formula  case  functional  remark  workfunction [eV]
SnIn2Te4  nanosheet  hybrid DFT (HSE06)  doubtful: this k-mesh is coarse for a metal  5.32